{"compound": "bixbyite In₂O₃(111) fluorinated to 3.4 bridge-bonded F atoms nm⁻²", "system": "O atom (in C5HF6O2; bonded to C, and to In of the surface; one of 2 alike) of reacted hexafluoroacetylacetone (enol) (split into C5HF6O2 (on In) and H (on O)), adsorbate coverage of 0.56 per nm²", "method": "r²SCAN+rVV10", "remark": "other products may be lower", "d_O-C [Å]": 1.25, "oxygen–indium bond distance to the surface [Å]": 2.28, "vertical distance above the highest heavy atom of the adsorbate-free surface [Å]": 0.6}
{"compound": "clean Pt(111)", "system": "O atom (in CO; bonded to C) of reacted Mo(CO)6 (split into C5MoO5 (on Pt) and CO (on Pt)), adsorbate coverage of 0.94 per nm²", "method": "r²SCAN+rVV10", "remark": "other products may be lower", "d_O-C [Å]": 1.14, "vertical distance above the highest heavy atom of the adsorbate-free surface [Å]": 3.1}